{"compound": "the aqueous cleavage of the Ti-O bond of Ti(OH)3-OSi(OH)3 (a cluster model of a silicate of Ti) by HCl", "system": "3 further explicit waters, etchant at 1 mol/L, its parts already together, a path on which the metal first binds the new group", "method": "PBE0-D3(BJ)/SMD//B3LYP-D4", "remark": "this method missed its lab check; the metal has fewer neighbors than in many solids, so may react far more easily than its film; the metal may hold too few waters; ωB97M-V's barriers on metals are below measured ones; forms with a further bridge, which can be much lower, were left out", "log10 of the pseudo-first-order Eyring rate constant per bond in s⁻¹ at 25 °C and 1 mol/L preassociated etchant": 6.1}
{"compound": "the aqueous cleavage of the Si-H bond of Si(SiH3)3-H (a cluster model of silicon) by water", "system": "2 further explicit waters, in pure water, direct path with no adduct", "method": "DLPNO-CCSD(T)/CBS//B3LYP-D4 plus ωB97M-V/SMD solvation", "remark": "this method missed its lab check; the change with temperature is unreliable", "base-10 logarithm of the per-bond Eyring rate (s⁻¹) in neat water at 80 °C": -14.1, "base-10 logarithm of the per-bond Eyring rate (s⁻¹) in neat water at 160 °C": -10.8}
{"compound": "the aqueous oxidation of the Al-P bond of Al(OH)2(H2O)-PH2 (a cluster model of AlP) by H2O2", "system": "3 further explicit waters, etchant at 1 mol/L, multistep oxidation", "method": "PBE0-D3(BJ)/SMD//B3LYP-D4", "remark": "this method missed its lab check; the change with temperature is unreliable; B3LYP-D4 and ωB97M-V disagree, so the saddle may be misplaced; the metal has fewer neighbors than in many solids, so may react far more easily than its film; the metal may hold too few waters; ωB97M-V's barriers on metals are below measured ones", "log10 of the Eyring rate constant per bond (s⁻¹) at 80 °C and 1 M etchant": 4.6}
{"compound": "reaction of the F⁻ anion with GeH2(SiH3)–SiH3 (model compound for SiGe) that cleaves the Ge–Si linkage in water", "system": "adduct-free direct pathway, 1 M etchant, 4 added explicit waters", "method": "LC-ωPBE-D3(BJ)/SMD//B3LYP-D4", "remark": "this method missed its lab check; the change with temperature is unreliable; ωB97M-V's barriers for Ge and SiGe are far above those from measured etch rates", "log10 of the Eyring rate constant per bond (s⁻¹) at 80 °C and 1 M etchant": -15.6}
{"compound": "Si-N bond breaking in silicon nitride (modeled by the cluster Si(NHSiH3)F2-NHSiH3) by an aqueous etchant of HF plus HCl", "system": "3 extra explicit H2O, [preassociated etchant] = 1 M, associative mechanism", "method": "PBE0-D3(BJ)/SMD//B3LYP-D4", "remark": "this method missed its lab check; the change with temperature is unreliable; ωB97M-V's Si-N barriers are far below those from measured etch rates", "log10 of the pseudo-first-order Eyring rate constant per bond in s⁻¹ at 80 °C and 1 mol/L preassociated etchant": 4.8}
{"compound": "reaction of Si(OH)3-OH with OH⁻ in water that cleaves its Si-O bond", "system": "2 added explicit waters, c(etchant) = 1 mol/L, along the associative path", "method": "r2SCAN-D4/SMD//B3LYP-D4", "remark": "this method missed its lab check; the change with temperature is unreliable", "log10 of the Eyring rate constant per bond (s⁻¹) at 80 °C and 1 M etchant": 5.7}
{"compound": "wet-chemical Ge-Si bond oxidation in SiGe (GeH2(OH)-SiH3 cluster) by aqueous H2O2 containing HCl", "system": "stepwise oxidation by 1 molar preassociated etchant with 3 added explicit waters", "method": "ωB97M-V/C-PCM//B3LYP-D4", "remark": "this method missed its lab check; the change with temperature is unreliable; ωB97M-V's barriers for Ge and SiGe are far above those from measured etch rates", "log10 of the pseudo-first-order Eyring rate constant per bond in s⁻¹ at 80 °C and 1 mol/L preassociated etchant": -0.5}
{"compound": "Si–N bond cleavage by aqueous OH⁻ in the silicon nitride cluster model SiF3-NHSiH3", "system": "2 added explicit waters, c(etchant) = 1 mol/L, along the associative path", "method": "ωB97M-V/C-PCM//B3LYP-D4", "remark": "this method missed its lab check; the change with temperature is unreliable; ωB97M-V's Si-N barriers are far below those from measured etch rates", "log10 of the Eyring rate constant per bond (s⁻¹) at 80 °C and 1 M etchant": 3.3}